Simulation summary

ordered BaMgTe0.5Se1.5 in Pm, monoclinic by r2SCAN → Te–neighbour distance averaged over the 3 closest atoms 2.982 Å, Se–neighbour distance averaged over the 3 closest atoms 2.868 Å
Cu2CdGeTeSSe2 in Cm, monoclinic by HISS+SOC → cell volume per atom 23 Å3/atom